Computed values

Within r2SCAN, orthorhombic Pt2GaSn in Fdd2 is found to have an elastic Debye temperature of 225.5 K.
Pt6Cu3AlIn2 in C2/m was studied in PBEsol, where its elastic Debye temperature equals 294.0 K.
Within PBEsol, monoclinic Nb2PdSe4 in C2/m is found to have an elastic Debye temperature of 276.0 K.
CdMn2O4 in Imma was studied in HSE06, where its elastic Debye temperature equals 444.9 K.
Within r2SCAN, orthorhombic BaAg2GeS4 in I222 is found to have an elastic Debye temperature of 224.0 K.
Within PBEsol, orthorhombic Ta3Co4Ge4 in Immm is found to have an elastic Debye temperature of 407.6 K.
triclinic CoNi2Al8 in P-1 was studied in PBEsol (remark: doubtful: it relaxed to a cell whose proportions differ from the given one's by over 8%), where its elastic Debye temperature equals 504.7 K.
Within LDA, Ti5Fe3 in Cmmm is found to have an elastic Debye temperature of 397.6 K.
TaW3Ir2 in Cmmm was studied in r2SCAN, where its elastic Debye temperature equals 268.8 K.
Within PBEsol, trigonal ScAl6BN8 in P3m1 is found to have an elastic Debye temperature of 541.0 K.
Within SOGGA11, B2NP in Pmn21 is found to have an elastic Debye temperature of 1271 K.
tetragonal AgCd2AlS4 in I-42m was studied in r2SCAN, where its elastic Debye temperature equals 244.9 K.